Computed values

- Sr2GaAl7 [P-4m2, tetragonal], neutral Al monovacancy (VAl) (site 4 of 5), 40-atom simulation cell, with respect to the elemental phases: DFT-r2SCAN (remark: doubtful) defect formation energy 1.18 eV
- TiTa2NbC4 [R3m, rhombohedral], neutral Nb-on-Ta antisite defect (NbTa) (site 1 of 2), 32-atom simulation cell, with respect to the elemental phases: MACE-MPA-0 (machine-learned potential) defect formation energy 0.25 eV
- Cd2HgSeTe2 [P3m1, trigonal], neutral Hg-on-Cd antisite defect (HgCd) (next to 4 Te), 36-atom simulation cell, with respect to the elemental phases: MACE-MPA-0 (machine-learned potential) defect formation energy 0.62 eV
- In4Ga3Sb7 [R3, rhombohedral], neutral Sb monovacancy (VSb) (site 1 of 3), 28-atom simulation cell, with respect to the elemental phases: DFT-PBEsol defect formation energy 2.36 eV
- SrLa2InN [P4/mmm, tetragonal], neutral Sr monovacancy (VSr), 30-atom simulation cell, with respect to the elemental phases: DFT-HSE06 (remark: doubtful: it includes the strain energy of another functional's geometry) defect formation energy 2.00 eV
- KMg4Sb3 [P4/mmm, tetragonal], neutral Sb monovacancy (VSb) (8-fold site), 32-atom simulation cell, with respect to the elemental phases: DFT-HSE06 (remark: doubtful: it includes the strain energy of another functional's geometry) defect formation energy 3.40 eV
- Sc4RuCo [I422, tetragonal], neutral Co monovacancy (VCo), 24-atom simulation cell, with respect to the elemental phases: DFT-HSE06 (remark: doubtful: it includes the strain energy of another functional's geometry) defect formation energy 0.87 eV
- Ba2IrO6 [P63mc], neutral Ba vacancy (site 1 of 2), 54-atom cell, from the pure elements: BLYP (remark: doubtful: it includes the strain energy of another functional's geometry) defect formation energy 8.69 eV
- CrPtPdNi [F222, orthorhombic], neutral Ni monovacancy (VNi), 32-atom simulation cell, with respect to the elemental phases: DFT-r2SCAN (remark: doubtful: it includes the strain energy of another functional's geometry) defect formation energy 0.84 eV
- CoPt3Ni2 [C2/m], neutral Co-on-Ni antisite (site 2 of 3), 36-atom cell, from the pure elements: DFT-PBEsol defect formation energy 0.01 eV
- Cd2ZnS2Se [P3m1, trigonal], neutral Cd monovacancy (VCd) (next to 1 S and 3 Se), 24-atom simulation cell, with respect to the elemental phases: DFT-PBEsol (remark: doubtful) defect formation energy 2.85 eV
- Pt2Pd3 [I4/mmm], neutral Pd vacancy (next to 4 Pd and 8 Pt), 25-atom cell, Pd-rich: DFT-r2SCAN defect formation energy 1.04 eV